DFT results

Calculations on Bi diffusion by exchange with a vacancy in cubic RuAl (ruthenium monoaluminide) (space group Pm-3m, No. 221) (replacing aluminum, with an aluminum-site vacancy as its partner) with r2SCAN (remark: not checked against measurements; a structure wasn't relaxed in its final electronic state; an upper bound; activation energies built on it missed their lab check) yield a migration barrier (in all three dimensions) of 3.63 eV and a top of the highest hop in which the guest moves (above the lowest guest-vacancy pair) of 3.23 eV. Calculations on Be diffusion by exchange with a vacancy in hexagonal MoC (molybdenum monocarbide) (space group P-6m2, No. 187) (replacing molybdenum, with a molybdenum-site vacancy as its partner) with r2SCAN (remark: not checked against measurements; activation energies built on it missed their lab check) yield a migration barrier (within the (001) plane) of 2.53 eV, a upper bound on the migration barrier (in all three dimensions) of 3.42 eV and a top of the highest hop in which the guest moves (above the lowest guest-vacancy pair) of 0.35 eV. With r2SCAN, we obtain for diffusion of the pair of substitutional Mo and a vacancy on Ti sites along the (131) twin boundary in C54 TiSi2 (axes ordered a < b < c) (remark: not checked against measurements; a path might leave an antisite behind; may depend on the cell's width; a lower path may exist) a migration barrier (in the plane, perpendicular to [10-1]) of 5.03 eV, a migration barrier in the easiest direction minus the bulk's of -0.60 eV and a migration barrier in the easiest direction minus the bulk's, plus the segregation energy of -1.71 eV. Calculations on migration of the Re(Co)–V(Co) pair in hcp cobalt metal (space group P63/mmc, No. 194) (path: the lowest for long-range travel) with PBEsol yield a migration barrier of 1.06 eV. Calculations on diffusion of the pair of substitutional Ge and a vacancy on Si sites along the (211) twin boundary in C11b WSi2 with r2SCAN (remark: not checked against measurements) yield a migration barrier (along [1-20]) of 1.61 eV, a migration barrier (along [21-5]) of 1.61 eV and a migration barrier in the easiest direction minus the bulk's of 0.79 eV. Calculations on Rh(i) migration in hexagonal V2AlC (vanadium aluminium carbide) (space group P63/mmc, No. 194) with optB86b-vdW on r2SCAN geometries (remark: not checked against measurements) yield a migration barrier (within the (001) plane) of 0.23 eV and a solution energy at the highest saddle (against bulk Rh) of 2.25 eV. With optB86b-vdW on r2SCAN geometries, we obtain for Cd(i) migration in cubic NbC (niobium(IV) carbide) (space group Fm-3m, No. 225) (remark: not checked against measurements) a migration barrier (in all three dimensions) of 3.59 eV, a solution energy at the highest saddle (against bulk Cd) of 13.52 eV, an energy of the true interstitial above the lowest form, where it takes a host atom's site of 1.91 eV and a migration barrier as a true interstitial, never resting on a host atom's site of 1.68 eV.